Computed values

benitoite-type KMgO9P3 / DFT-r2SCAN / in-plane (ab) electron effective mass 0.52 mₑ / electron effective mass me* along the c direction 0.58 mₑ
PbLa3O6 in R-3 / DFT-r2SCAN / in-plane (ab) electron effective mass 2.0 mₑ / electron effective mass me* along the c direction 1.6 mₑ
zinc indate (ZnIn2O4) in No. 62 / DFT-r2SCAN / electron mass parallel to the a-axis 0.22 mₑ / electron effective mass me* along the c direction 0.25 mₑ / b-axis electron effective mass 0.25 mₑ
Ba5O(PO4)3 in P63/m / DFT-r2SCAN / electron effective mass me* along the c direction 9.0 mₑ
ordered Cs0.2Rb0.8H in No. 71 / r²SCAN+rVV10 / electron mass parallel to the a-axis 0.44 mₑ / b-axis electron effective mass 0.51 mₑ / electron effective mass me* along the c direction 3.5 mₑ
Ca4Ru2O9 in P21/c / DFT-r2SCAN / b-axis electron effective mass 3.2 mₑ / electron effective mass at 4° from the normal to the ab plane 5.5 mₑ / me* at 4° from a 31 mₑ
BaSc2Se4 in Cmcm / r²SCAN+rVV10 / electron mass parallel to the a-axis 0.31 mₑ / b-axis electron effective mass 0.68 mₑ / electron effective mass me* along the c direction 1.1 mₑ
F10K4Mg3 in No. 139 / DFT-r2SCAN / in-plane (ab) electron effective mass 0.59 mₑ / electron effective mass me* along the c direction 1.5 mₑ
CuNi2Ti3(PO4)6 in P1 / r²SCAN+U / [11−1]-direction electron mass 19 mₑ
NbO2I in Pnma / r²SCAN+rVV10 / electron effective mass me* along the c direction 0.45 mₑ / b-axis electron effective mass 0.87 mₑ / electron mass parallel to the a-axis 3.7 mₑ
Ag2F6Pd in No. 136 / DFT-r2SCAN / in-plane (ab) electron effective mass 0.93 mₑ
KPuCl5 in C2/c / r²SCAN+rVV10 / electron effective mass me* along the c direction 7.7 mₑ